N2S3Cl2 [No. 4], free-standing 2D crystal, 2 layers
functional: rVV10
remark: doubtful
E_vac − E_VBM: 5.79 eV

GaAl4P4As [I-4], neutral Ga vacancy, 40-atom cell
functional: DFT-LDA
total magnetic moment per cell: 2.922 μB
highest spin moment of any atom: 0.198 μB

Co3Si [No. 194], vanadium on the Si site, 1 in 6
functional: DFT-LDA
DOS near EF (about ±0.4 eV): 1.309 states/eV per atom

(010) YbPtGe surface [No. 62], 6.5 Å film
functional: r2SCAN+D3(BJ)-ATM
DOS near EF (about ±0.2 eV): 2.075 states/eV per atom

BaIr2Sn2 [No. 67]
functional: r2SCAN meta-GGA
a-axis lattice constant: 6.492 Å
length of lattice vector b: 6.503 Å
c-axis length: 11.02 Å

HfRhPtZn [No. 119], neutral Pt monovacancy, 32-atom cell, from the pure elements
functional: r2SCAN meta-GGA
defect formation enthalpy ΔHf: 3.10 eV

Pd2AuCu2 [No. 63]
functional: DFT (PBEsol)
remark: doubtful: the cell and its end members may not have kept one structure
mixing energy relative to Au3Cu2 and Pd3Cu2 in the I4/mmm structure: -45.04 meV per atom

Be4CoAl [F-43m], Pd substituting for Co, 1 in 8
functional: DFT-LDA
remark: doubtful: it includes the strain energy of another functional's geometry
substitution energy: 0.07 eV

(101) HgGa2Po4 surface [No. 121], 5.5 Å film
functional: r2SCAN meta-GGA
EA: 3.82 eV

La2PbCl2 [No. 164], neutral Pb monovacancy, 30-atom cell
functional: r2SCAN+rVV10
remark: doubtful
total magnetic moment per cell: 0.221 μB
highest spin moment of any atom: 0.017 μB

MgPt4Pd4 [No. 139]
functional: DFT (PBEsol)
remark: without LO-TO splitting
highest Γ-point phonon frequency: 287 cm^-1

(100) UPTe surface [No. 139], 8.0 Å film
functional: rVV10
magnetic moment: 0.28 μB/atom

SnGe3Si9C [No. 8]
functional: HSE06 hybrid DFT
computed electronic band gap: 0.00 eV

Ga2Al5GeSb8 [No. 1], close pair
functional: r2SCAN+D3(BJ)-ATM
E_int of the pair (< 0 for attraction): -0.041 eV

KOsF6 [No. 148], neutral F monovacancy, 24-atom cell
functional: DFT-LDA
remark: doubtful
computed largest spacing between adjacent energy levels near the Fermi level: 0.486 eV

(100) TaRuCu2 surface [No. 139], 5.4 Å film
functional: HSE06 hybrid DFT
computed electronic band gap: 0.00 eV